Calculated properties

We ran DFT (PBEsol) on W diffusion along the Σ17 (530)[001] symmetric tilt grain boundary in bcc Mo (remark: the same calculation in r2SCAN missed its lab check) and found that its E_m(W_Mo–V_Mo) along [001] is 1.65 eV, its E_m(W_Mo–V_Mo) along [3-50] is 1.65 eV and its E_m^[001] (W interstitial/interstitialcy) is 1.12 eV.